Simulation summary

## Nb₃Ti₃Ge₂Si [P-62m]
PBEsol results
remark: doubtful
e-ph resistivity at 300 K (I ∥ ab): 98.94 uOhm cm
c-axis electron-phonon resistivity at 300 K: 146.8 uOhm cm
λ: 0.388
electron mean free path at 300 K: 2.647 nm

## ordered Mg₀.₅Zn₁.₅Pd [P6/mmm]
r2SCAN results
e-ph resistivity at 300 K (I ∥ ab): 15.00 uOhm cm
c-axis electron-phonon resistivity at 300 K: 5.924 uOhm cm
λ: 0.411
electron mean free path at 300 K: 12.71 nm